First-principles data

Formula, Symmetry, Case, Functional, Remark, Result
wurtzite AlN, P63mc, "Ca on Al's site next to interstitial H, charge 0", r2SCAN, "such values missed their lab check, which had only other elements", initial-state Al 2p binding-energy shift from the perfect crystal (mean over 3 atoms 2.1 Å from the defect's centre) 0.38 eV; initial-state Al 2p binding-energy shift from the perfect crystal (mean over 3 atoms 3.8 Å from the defect's centre) 0.15 eV
sapphire (Al2O3), -, "yttrium at the aluminum position neighboring germanium at the aluminum position (YAl–GeAl), charge +1", r2SCAN, "such values missed their lab check, which had only other elements", initial-state Al 2p binding-energy shift from the perfect crystal (mean over 2 atoms 2.9 Å from the defect's centre) 0.40 eV; initial-state Al 2p binding-energy shift from the perfect crystal (mean over 3 atoms 3.0 Å from the defect's centre) 0.38 eV